(1 1 2) YbIrIn5 surface (#123), top layer 2 In, then YbIrIn by r2SCAN → WF 4.12 eV
(0 0 1) Sr3Cd8Ge4 surface (#139), top layer half a layer of Cd, then 2 Cd by r2SCAN → WF 3.92 eV
(1 0 1) ordered Hf0.2Zr0.8C surface (#139), top layer half a layer of C, then Zr, C and Hf by r2SCAN → WF 3.65 eV
(1 1 0) MoGa4 surface (#229), top layer half a layer of Ga, then MoGa2 by r2SCAN → WF 4.52 eV
(1 0 0) Heusler YPd2Sb surface, top layer YSb, then 2 Pd by r2SCAN → WF 2.82 eV
(1 0 1) ordered Zr0.5Ti0.5NiCuAl surface (#115), top layer ZrTi, then Ni by r2SCAN → WF 2.81 eV
MgCdSi2P4 (I-4), (101) surface, ending in half a plane of Cd over P by r2SCAN → WF 4.97 eV
(1 1 0) Ba8IrPt2Au surface (#65), top layer half a layer of Ba, then 2 Ba by r2SCAN → WF 2.20 eV
(1 0 0) MgCu2-type BaPd2 surface, top layer half a layer of Ba, then 2 Pd by r2SCAN → WF 2.74 eV
CeSb (Fm-3m), (100) surface, ending in CeSb over CeSb by r²SCAN+rVV10 → WF 3.77 eV
(0 0 1) Bi4Sb3Te surface (#6), top layer Bi, then Bi and 2 Sb by r²SCAN+rVV10 → WF 3.91 eV
HfZrAu4 (P4/mmm), (100) surface, ending in ZrAu2 over HfAu2 by r2SCAN → WF 4.12 eV
(1 1 2) PrIrP surface (#109), top layer Ir, then Pr by r2SCAN → WF 3.64 eV
(1 0 0) Ir4Ge5 surface (#116), top layer Ge, then Ge and Ge by r2SCAN → WF 4.85 eV
Y6In2O (Fm-3m), (110) surface, ending in half a plane of Y over Y2In2O by r2SCAN → WF 2.77 eV
(1 0 0) CuIn2PS2 surface (#119), top layer CuIn2PS2, then CuIn2PS2 by r2SCAN → WF 4.49 eV